formula  symmetry  theory  result
LiMgPtSb  #216  DFT (r2SCAN)  volume 17.0 Å³/atom
caesium nickel fluoride (CsNiF₃)  #221  r2SCAN+U  lead of parallel spins with both orders on one structure -49.9 meV per magnetic atom; change of the lead of parallel spins for each 1% more volume 1.62 meV per magnetic atom; excess volume of parallel spins over the opposed order 0.43 %; size of the moments with parallel spins over that in the opposed order 1.02; share of the antiparallel order's lead that 1% more volume takes away 3.3 %; lead of the antiparallel order, with both orders on one structure 50 meV per magnetic atom
Cs₂F₆InSc  #225  r2SCAN+rVV10  formation energy -3.34 eV/atom
BaO₃Re  #194  DFT (r2SCAN)  formation energy -2.31 eV/atom